low-density a-InGaZnO4 (ρ = 4.75 g/cm³), Ga atom (bonded to 5 O at 1.83 to 2.25 Å), defect-free, quenched sample 7 by r2SCAN with semicore states (remark: such values missed their lab check; a learned potential made the glass) → quadrupole coupling C_Q of ⁷¹Ga -20.3 MHz
the gas-phase dissociative ionization e⁻ + ZnH(SiMe3) → Zn(SiMe3) + H⁺ + 2 e⁻ by r2SCAN-D4//ωB97X-D3(BJ) (remark: not checked against measurements) → thermochemical threshold energy at 0 K 16.72 eV
NbSi2 thermal ALD with alternating NbF5 and SiH2Cl2 pulses, NbF5 first, on Si-terminated NbSi2(10-12), doses: 10 Pa for 2 s then 100 Pa for 10 s, with 5 s purges by a mean-field microkinetic model on RPBE//rev-vdW-DF2 (worse than guessing on published processes) (remark: this model missed its lab check; some by-products' volatility is assumed; saturation is unsure, as dense layers rebuild the surface; no growth of NbSi2; that may be false, as this functional puts deposition too far uphill) → net Nb growth per cycle (400 °C) 0.00 atoms/nm², net Si growth per cycle (400 °C) 0.00 atoms/nm²
HF2⁻ attack on the germanium model cluster GeH(GeH3)2-H in water with cleavage of the Ge–H bond, 1 further explicit water, etchant at 1 mol/L, direct path with no adduct by ωB97M-V/SMD//B3LYP-D4 (remark: this method missed its lab check; with so few waters the separated reactants lie too high, so the etchant seems too reactive; ωB97M-V's barriers for Ge and SiGe are far above those from measured etch rates) → Gibbs energy barrier at 25 °C (largest rise from the reactants or any minimum reached first) 134.6 kJ/mol, log10 of the Eyring rate per bond in s⁻¹ (25 °C, 1 mol/L of etchant) -10.8, log10 of the second-order Eyring rate constant per bond in L mol⁻¹ s⁻¹ (25 °C, dilute limit) -10.8